Calculated properties

PBEsol run on BaNiSTe (space group Pmm2) finished: average volume per atom = 24.7 Å3/atom
PBEsol run on Fe2Co3Pd3 (space group P4mm, no. 99) finished: average volume per atom = 12.4 Å3/atom